r²SCAN run on Ba2Pt6InSi [C2/m] finished: electron occupation of the 5p subshell per indium atom = 2.3, normalized first moment of the occupied In 5p projected density of states about E_F = -3.10 eV, electron occupation of the 3p subshell per silicon atom = 2.9, normalized first moment of the occupied Si 3p projected density of states about E_F = -4.17 eV
r²SCAN run on Co3Fe4 [C2/m, #12] finished: electron occupation of the 3d subshell per iron atom = 6.7, normalized first moment of the occupied Fe 3d projected density of states about E_F = -3.08 eV, electron occupation of the 3d subshell per cobalt atom = 7.8, normalized first moment of the occupied Co 3d projected density of states about E_F = -2.96 eV
r²SCAN run on Gd3Ru [Pnma] finished: electron occupation of the 5d subshell per gadolinium atom = 2.1, normalized first moment of the occupied Gd 5d projected density of states about E_F = -1.62 eV, electron occupation of the 4f subshell per gadolinium atom = 7.0, normalized first moment of the occupied Gd 4f projected density of states about E_F = -5.31 eV, electron occupation of the 4d subshell per ruthenium atom = 7.5, normalized first moment of the occupied Ru 4d projected density of states about E_F = -2.04 eV
r²SCAN run on Rh7Y3As4 [C2/m, #12] finished: electron occupation of the 4p subshell per arsenic atom = 3.5, normalized first moment of the occupied As 4p projected density of states about E_F = -4.76 eV
r²SCAN+rVV10 run on UPb3Tl2Se6 [C2/m, #12] finished: electron occupation of the 6d subshell per uranium atom = 2.3, electron occupation of the 5f subshell per uranium atom = 2.9, band center ε_5f − E_VBM of occupied U states = -0.52 eV, electron occupation of the 4p subshell per selenium atom = 4.5, band center ε_4p − E_VBM of occupied Se states = -2.29 eV
r²SCAN+rVV10 run on La3AsNS [P21/m] finished: electron occupation of the 5d subshell per lanthanum atom = 1.7, normalized first moment of the occupied La 5d projected density of states about E_F = -2.98 eV, electron occupation of the 4f subshell per lanthanum atom = 0.2, normalized first moment of the occupied La 4f projected density of states about E_F = -2.43 eV, electron occupation of the 4s subshell per arsenic atom = 1.5, normalized first moment of the occupied As 4s projected density of states about E_F = -10.34 eV
r²SCAN run on PtRhV2H [P4/mmm, #123] finished: electron occupation of the 1s subshell per hydrogen atom = 1.1, normalized first moment of the occupied H 1s projected density of states about E_F = -8.24 eV
r²SCAN run on Ta2O9Te2 [P21/c, #14] finished: electron occupation of the 2p subshell per oxygen atom = 4.9, band center ε_2p − E_VBM of occupied O states = -2.31 eV
r²SCAN run on Al2PdY3 [P4/mmm, #123] finished: electron occupation of the 4d subshell per yttrium atom = 2.1, normalized first moment of the occupied Y 4d projected density of states about E_F = -2.20 eV, electron occupation of the 4d subshell per palladium atom = 9.3, normalized first moment of the occupied Pd 4d projected density of states about E_F = -3.41 eV, electron occupation of the 3p subshell per aluminum atom = 2.2, normalized first moment of the occupied Al 3p projected density of states about E_F = -2.20 eV
r²SCAN+U run on NpMoO4(OH)2 [P-1] finished: electron occupation of the 6d subshell per neptunium atom = 1.5, band center ε_6d − E_VBM of occupied Np states = -4.04 eV, electron occupation of the 5f subshell per neptunium atom = 3.6, band center ε_5f − E_VBM of occupied Np states = -1.47 eV, electron occupation of the 4d subshell per molybdenum atom = 3.5, band center ε_4d − E_VBM of occupied Mo states = -4.06 eV
r²SCAN run on Sr3RhN3 [P63/m] finished: electron occupation of the 4d subshell per rhodium atom = 7.4, normalized first moment of the occupied Rh 4d projected density of states about E_F = -3.91 eV, electron occupation of the 2p subshell per nitrogen atom = 4.4, normalized first moment of the occupied N 2p projected density of states about E_F = -3.10 eV
r²SCAN run on LaNi9Si3 [C2/m] finished: electron occupation of the 5d subshell per lanthanum atom = 2.6, normalized first moment of the occupied La 5d projected density of states about E_F = -3.29 eV, electron occupation of the 4f subshell per lanthanum atom = 0.3, normalized first moment of the occupied La 4f projected density of states about E_F = -2.09 eV, electron occupation of the 3d subshell per nickel atom = 8.9, normalized first moment of the occupied Ni 3d projected density of states about E_F = -2.03 eV
r²SCAN run on Ti2TaGe6 [C222] finished: electron occupation of the 4p subshell per germanium atom = 2.7, normalized first moment of the occupied Ge 4p projected density of states about E_F = -3.79 eV
r²SCAN run on Mn3FeAsP3 [Pm] finished: electron occupation of the 3d subshell per manganese atom = 5.9, normalized first moment of the occupied Mn 3d projected density of states about E_F = -2.68 eV, electron occupation of the 3d subshell per iron atom = 7.0, normalized first moment of the occupied Fe 3d projected density of states about E_F = -2.44 eV, electron occupation of the 4s subshell per arsenic atom = 1.6, normalized first moment of the occupied As 4s projected density of states about E_F = -12.10 eV
r²SCAN run on InSc4 [I4/m, #87] finished: electron occupation of the 3d subshell per scandium atom = 1.8, normalized first moment of the occupied Sc 3d projected density of states about E_F = -0.96 eV, electron occupation of the 5s subshell per indium atom = 1.3, normalized first moment of the occupied In 5s projected density of states about E_F = -5.87 eV, electron occupation of the 5p subshell per indium atom = 2.9, normalized first moment of the occupied In 5p projected density of states about E_F = -2.00 eV
r²SCAN run on Pd2Co [C2/m, #12] finished: electron occupation of the 3d subshell per cobalt atom = 7.6, normalized first moment of the occupied Co 3d projected density of states about E_F = -3.11 eV, electron occupation of the 4d subshell per palladium atom = 9.3, normalized first moment of the occupied Pd 4d projected density of states about E_F = -2.92 eV